Calculated properties

According to r²SCAN+rVV10, the reaction Mo(C6H6)2 → Mo(C6H6)* + C6H6 on methylated amorphous SiO2 with 2.8 Si-CH3/nm² and 1.4 OH/nm² (model of SiOCH) (surface cell area 1.45 nm²) (remark: this method missed its lab check on barriers; a lower path may exist; from a constrained structure, not a true saddle; one patch of a glass that a learned potential made; the slab may have a lower form) has a transition-state energy relative to the adsorbed state of 1.48 eV.